First-principles data

The reaction C=C + HBr → C(Br)-CH of one molecule with one C=C bond in hydrogenated amorphous carbon (a-C:H) with 36% H (modelled as C96H54) (at one 1.34 Å bond picked as typical, with the attacked C bonded to 1 H and 2 C, and the double bond's other C to 3 C at angles of 113° and 127° to the bond) was studied in rev-vdW-DF2 on r2SCAN+rVV10 geometries (remark: barely checked against measurements; the glass is a bond-switching model; probably about 0.2 eV too low, to judge by coupled cluster on molecules; the highest of 2 saddles), where its ΔE‡ (relative to the separated gas molecule and glass) equals 1.62 eV.
Within rev-vdW-DF2, the reaction Al(CH3CH(CH2)CH3)2F* → Al(CH3CH(CH2)CH3)2* + F* on Al-terminated NiAl(100) (remark: this method puts whole depositions too far uphill) is found to have a Δ_rE for separately adsorbed species of 0.03 eV.
gaseous Co(acac)(C2H4) (name: (acetylacetonato)(ethylene)cobalt) was studied in G0W0@ωB97X-D3(BJ)//ωB97X-D3(BJ) (remark: not checked against measurements), where its BE of occupied level 7 (levels counted from the highest, degeneracies grouped) equals 9.2 eV, its BE of occupied level 8 (levels counted from the highest, degeneracies grouped) equals 9.4 eV, its BE of occupied level 9 (levels counted from the highest, degeneracies grouped) equals 9.8 eV, its BE of occupied level 10 (levels counted from the highest, degeneracies grouped) equals 10.0 eV, its BE of occupied level 11 (levels counted from the highest, degeneracies grouped) equals 10.2 eV and its BE of occupied level 12 (levels counted from the highest, degeneracies grouped) equals 10.3 eV.
the amorphous phase of In-Ga-Zn-O with 2:3:1 cation stoichiometry (pristine, quenched model 8) was studied in LAK ΔSCF on r2SCAN geometries (remark: such values missed their lab check; a learned potential made the glass), where its change in the site-averaged binding-energy spacing ΔE_B(O 1s − In 3d) on going from crystalline In2O3 to the sample equals 0.24 eV, its average O 1s − Ga 2p core-level binding energy difference minus that of crystalline β-Ga2O3 equals -0.15 eV and its change in the site-averaged binding-energy spacing ΔE_B(O 1s − Zn 2p) on going from crystalline ZnO to the sample equals -0.14 eV.
Silicon incorporated on the yttrium sublattice (Si_Y) in cubic O3Y2 (space group Ia-3) (charge +2, C1 but nearly C2 symmetry, local vibrational mode: the highest of 4, mainly a stretch of O-Si) was studied in r²SCAN (remark: its lab check passed, but had no case like this), where its vibrational frequency in the harmonic approximation equals 794 cm^-1, its ω_harm (defect ²⁸Si → ³⁰Si) equals 783 cm^-1 and its harmonic wavenumber after ¹⁶O → ¹⁸O isotopic substitution of one oxygen atom 1.68 Å from the defect's silicon equals 780 cm^-1.
one Ge atom filling a single Ti vacancy 0.4 Å beneath the Si/Ti-terminated (210) facet of TiSi (a > c > b) was studied in RPBE on rescaled rev-vdW-DF2 geometries (remark: the same calculation in rev-vdW-DF2 missed its lab check on pure metals), where its energy to replace one titanium atom with germanium using the elemental solids as reservoirs equals 2.00 eV and its segregation energy relative to the equivalent site 5.1 Å below the surface (negative if this site is favored) equals -1.98 eV.
Tc on Ge's site in rutile GeO2 (space group P42/mnm) (charge -1, spin 1, about D2h symmetry, nucleus: Ge with 6 O at 1.83 to 1.93 Å, 2.9 Å from the atom with the most spin, mean of 2 alike) was studied in r2SCAN on HSE06 geometries, where its nuclear quadrupole coupling constant C_Q of ⁷³Ge equals -26.8 MHz and its site spin magnetisation (Voronoi-cell integration) equals -0.003 electrons.
Within HSE06 ΔSCF on r2SCAN+rVV10 geometries, a Cl atom (bonded to Si, and to Zr of the surface; accepting an H bond from O) of intact adsorbed Si2Cl6 on hydroxylated m-ZrO2(-111) at a bridging OH coverage of 4.5 nm⁻² (adsorption density 0.75 nm⁻²) (remark: its lab check passed, but had no case like this; partly dissociated, with a bond stretched by over 18%; a bond of the surface opens) is found to have a Cl 2p3/2 binding energy (referenced to the vacuum level of the adsorbate-free surface, calibrated to one measured line) of 203.55 eV.
Within r²SCAN, platinum in place of an tungsten atom in amorphous W2C (mean across local environments, one per site) (remark: not checked against measurements; a learned potential made the glass) is found to have a ΔE_sub, reference: bulk Pt, bulk W of 0.34 eV.
the reactant complex of the gas-phase abstraction Co(tmeda)Cl2 + CH3 → Co(CH3N(CH2)CH2CH2N(CH3)CH3)Cl2 + CH4 (triplet; tmeda: tetramethylethylenediamine) was studied in PW6B95-D3(BJ)//ωB97X-D3(BJ) (remark: not checked against measurements; spin-contaminated), where its enthalpy minus the summed enthalpies of the isolated reactants, all at 298 K equals -52.1 kJ mol⁻¹.
The band of the torsion of CH3 bonded to three Ru (mixed with the rock of CH3 bonded to three Ru; one mode per cell) at the reacting site after the step SiMe3* → SiMe2* + Me* (earlier: SiMe3(NMe2) dissociates at its bond to NMe2) on bare Ru(0001) (1.0 nm² cell) was studied in rev-vdW-DF2 (remark: not checked against measurements; the product may have lower forms), where its IR intensity per cell with the field normal to the surface equals 0.0 km/mol.
An O atom (bonded to 2 In and 1 Ga; 3.05 Å from the defect) at an O vacancy with one H 2.3 Å away (charge +1; as H on metal; the missing O was bonded to 1 In, 1 Ga and 1 Zn; the metals nearest to the vacant site are In at 2.1 Å, Zn at 2.4 Å, Ga at 3.3 Å, In at 3.5 Å and Zn at 3.7 Å) in amorphous InGaZnO4 of low density (5.24 g/cm³) was studied in r²SCAN (remark: not checked against measurements; a learned potential made the glass; includes a lasting rearrangement of the glass; without the cell's charged background, about 0.2 eV higher per unit of positive charge; with the core hole its sign may differ), where its initial-state chemical shift of the O 1s binding energy from its mean in the defect-free film equals 0.01 eV and its O 1s binding energy shift in the initial-state approximation, relative to the same atom without the defect equals 0.11 eV.
the aqueous reaction S(O)2(OH)(OOH) + H16OSi10 (SMILES O[Si]12[SiH2][SiH]3[SiH2][SiH]([SiH2][SiH]([SiH2]3)[SiH2]1)[SiH2]2) → H2SO4 + H16O2Si10 (SMILES O[Si]12O[SiH2][SiH]3[SiH2][SiH]([SiH2][SiH]([SiH2]3)[SiH2]1)[SiH2]2) (1 M undissociated species in pure water, implicit solvent only) was studied in DLPNO-CCSD(T)/CBS//B3LYP-D4 plus ωB97M-V/SMD solvation (remark: checked against only a few measurements), where its Gibbs free energy change for the reaction at 25 °C equals -524.6 kJ mol⁻¹.
Within PBEsol on HSE06 geometries, the complex formed by hafnium incorporated on the aluminum sublattice and gallium incorporated on the aluminum sublattice (Hf_Al–Ga_Al) in corundum (Al2O3) (charge state 0, total spin 1/2, approximate point group C3) (remark: this charge is never the stable one) is found to have a total spin population on the Al atoms of 0.03 electrons, a total spin population on the Ga atoms of 0.31 electrons, a total spin population on the Hf atoms of 0.20 electrons and a total spin population on the O atoms of 0.47 electrons.
One impact of a neutral 25 eV Xe atom on (2×1)-reconstructed silicon (100) surface with one chlorine atom bonded to each dimer atom (incident along the surface normal, aim point 0.1 Å from the topmost Si, trajectory 0.75 Å from Cl (1.9 Å above the top) and 0.10 Å from a top Si, T = 0 K, at peak force on the projectile) was studied in r2SCAN molecular dynamics (remark: one trajectory, not a mean), where its net force on the projectile equals 16.1 eV/Å, its r_NN(projectile–Cl) equals 2.14 angstrom, its projectile depth d below the host's uppermost atom (d < 0 above it) equals -3.49 angstrom and its kinetic energy carried by the projectile equals 14.40 eV.
Within rev-vdW-DF2, the transition state for diffusion of P into the Si-terminated C49-TiSi2(021) surface (axes a < c < b, 1.2 P atoms/nm², between its most stable site on the surface and that up to 2.37 Å deep) (remark: the real surface would probably be partly covered by its own adatoms; the saddle leads to a state with a displaced host atom) is found to have a height of P relative to the top atomic plane of the clean surface of -2.31 angstrom, a nearest P–Si separation of 2.21 angstrom, a nearest P–Ti separation of 2.36 angstrom and a Bader charge of the phosphorus atom of -1.50 e.
Within r²SCAN, an O atom (bonded to 3 Ga; 2.74 Å from the defect) at an O vacancy (charge 0; the missing O was bonded to 3 Ga; nearest metals Ga at 1.4 Å, Ga at 1.6 Å, Ga at 2.0 Å, Ga at 2.8 Å and Zn at 3.1 Å) in amorphous Ga-Zn oxide (Ga:Zn = 5:1) (remark: such values missed their lab check; a learned potential made the glass) is found to have a ¹⁷O NMR quadrupolar coupling parameter C_Q of 4.74 MHz and a quadrupolar asymmetry parameter η_Q of 0.83.
Within r2SCAN ΔSCF on r2SCAN+rVV10 geometries, a surface Pt atom (bonded to 9 Pt, and to C of the adsorbate; 0.2 Å above the adsorbate-free surface's top heavy atom) beside the adsorbed product of the step AlMe2(OiPr) → AlMe(OiPr)* + Me* on pristine Pt(111) (adsorption density 0.94 nm⁻²) (remark: its lab check passed, but had no case like this; the program warned about the relaxation's electronic state; the product may have lower forms) is found to have a binding energy of the Pt 4f7/2 photoemission line (zero at the Fermi level, calibrated using one measured line) of 71.50 eV, an E_B(Pt 4f7/2) − E_B(substrate Pt 4f7/2) of 0.43 eV, a Pt 4f7/2 core-level shift excluding final-state screening, relative to the same line of the substrate of -0.03 eV and a final-state component of the Pt 4f7/2 CLS (referenced to the substrate line) of 0.46 eV.
An ordered monolayer of the thiol C7H8S (R-SH → RS* + H*, R = benzyl, H* on a surface anion) on bare TiO2(110) in the rutile structure (Γ = 5.23 molecules nm⁻², 2/cell) was studied in rev-vdW-DF2 (remark: this kind of calculation missed its lab check; sensitive to the slab's thickness; not every molecule is bonded to the surface; protons moved, so the layer isn't quite the equation's product), where its d_SAM (top uncoated-surface atom to top adsorbate atom, excl. H) equals 7.2 angstrom.
N on O's site next to Ti on Hf's site in HfZrO4 (space group Pc) (polar orthorhombic phase, Hf and Zr in alternate (001) planes, charge -1, on the O site with 2 Hf at 2.12 to 2.24 Å and 2 Zr at 2.15 to 2.26 Å, atom: N with 1 Ti at 1.90 Å, 2 Zr at 2.15 to 2.26 Å and 1 Hf at 2.23 Å, part of the defect) was studied in HSE06 ΔSCF on r2SCAN geometries (remark: such values missed their lab check), where its N 1s core-level binding energy shift relative to substitutional N on the O site in charge state -1 equals 0.31 eV.
Within LC-ωPBE-D3(BJ)/SMD//B3LYP-D4 with no outer waters and a literature proton hydration energy, the aqueous-phase conversion of [Fe(CH2N5)(H2O)5]⁺ to [Fe(CH2N5)(OH)(H2O)4] with release of H⁺ (ligand, in any protonation state: 5-aminotetrazolate) (remark: the same calculation in ωB97M-V/SMD missed its lab check; the method's mean absolute error on like measurements is 4.1 log units) is found to have a −log K_a at 25 °C of 11.3.
Within rev-vdW-DF2, SiH2I2 adsorbate on Co/Si-terminated CoSi(100) with a preadsorbed Me-amd density of 3.2 nm⁻² (1.56 nm² cell, Me-amd: N,N'-dimethylacetamidinate) (remark: it may split as it lands; the layer has a lower arrangement that the search missed) is found to have a net QTAIM charge on the adsorbate of -0.01 e, a work-function difference between the surface with and without the adsorbate of 0.28 eV and a harmonic ν_max of the adsorbate of 2182 cm^-1.
An O atom (bonded to 1 Ga and 3 Zn; 3.80 Å from the defect) at an O vacancy (charge +2; the missing O was bonded to 1 Ga and 3 Zn; nearest metals Ga at 2.0 Å, Zn at 2.1 Å, Zn at 2.7 Å, Zn at 2.8 Å and Ga at 3.4 Å) in amorphous phase of In-Ga-Zn-O with 1:3:6 cation stoichiometry was studied in HSE06 on r2SCAN geometries (remark: such values missed their lab check; a learned potential made the glass; the sign means little, as η is near 1), where its ¹⁷O NMR quadrupolar coupling parameter C_Q equals 1.40 MHz.
single P atom on free-standing 1L h-BN with a single B vacancy rimmed by 3 substitutional O atoms was studied in RPBE-D3(0) on r2SCAN+rVV10 geometries (remark: barely checked against measurements), where its binding energy E_b at the lowest-energy site (with respect to the isolated atom, positive for binding) equals 0.14 eV and its ΔE_trap at the deepest site (relative to a pristine-sheet adatom, negative if trapped) equals 0.00 eV.
Within optB88-vdW//rev-vdW-DF2, CH3C(O)CHC(CH2)O adsorbed on Rh(100) (remark: the same calculation in rev-vdW-DF2 missed its lab check) is found to have a formation energy taking CH4(g), H2O(g) and H2(g) as reference states of 3.73 eV.
Within rev-vdW-DF2, CH3CH(CH3)NH2 adsorbed on Al-terminated Ni2Al3(10-11) is found to have a minimum bond length from adsorbed-species nitrogen to surface aluminum of 2.07 angstrom, a C-C bond length of the adsorbed species of 1.52 angstrom and a C–N bond length in the adsorbate of 1.50 angstrom.
Within r²SCAN, W on Ga's site with added H near the interface of amorphous SiO2 on β-Ga2O3(-201) (2.6 Å into β-Ga2O3 from interface 1) (remark: one site in one model; one charge is only metastable; includes a wider rearrangement of the stack; its depth differs with its charge; not checked against measurements) is found to have a (+1/0) trap energy level above the β-Ga2O3 valence band (E_T − E_V) of 3.28 eV.
Within RPBE, the complex formed by a selenium monovacancy and nitrogen incorporated on the selenium sublattice (V_Se–N_Se) in 2H-Se2W (space group P63/mmc) (2H, exp. lattice, Q = -1, C1 point symmetry) (remark: the ground state's spin is unsure) is found to have an interatomic distance d_N–W from the defect N, averaged over 3 adjacent W atoms of 2.027 angstrom.
The band of the antisymmetric deformation of CH3 bonded to N (the lower in wavenumber of 2 such; 2 modes per cell) at the reacting site before the step NMe2* + H* → HNMe2 (earlier: HNMe2 dissociates at a bond to H) on bare Mo(110) surface (1.1 nm² supercell) was studied in PBEsol (remark: not checked against measurements), where its IR intensity per cell with the field normal to the surface equals 0.0 km/mol.
the gas-phase reaction Bi(SiH3)3 → Bi(SiH3)2 + SiH3 was studied in a collision-limit estimate on PBE0-D3(BJ) (remark: not checked against measurements), where its maximum possible log10 k∞ at 300 °C, k∞ in s⁻¹ equals -1.5 and its maximum possible log10 k∞ at 400 °C, k∞ in s⁻¹ equals 1.4.
Within RPBE on r2SCAN geometries, silicon diffusing by the vacancy mechanism in cubic AlSc (space group Pm-3m) (substituting for Al, as a complex with a vacant Al site) (remark: not checked against measurements; the whole cell distorts, so it may depend on the cell's size; an upper bound; activation energies built on it missed their lab check) is found to have a migration barrier in all three dimensions of 2.46 eV and a highest transition-state energy among the impurity hops, referenced to the ground-state impurity–vacancy complex of 2.02 eV.
Niobium incorporated on the magnesium sublattice (Nb_Mg) in orthorhombic MgO2Zn (space group Pmc21) (alloy with ordered site occupancies) was studied in DD-RSH-CAM (remark: less sure for a partly filled d or f shell; the host's gap may be too wide), where its trap level E_t − E_v (+3/+2) equals 3.62 eV, its trap depth E_c − E_t (+3/+2) equals 2.11 eV, its trap level E_t − E_v (+2/+1) equals 4.33 eV and its trap depth E_c − E_t (+2/+1) equals 1.40 eV.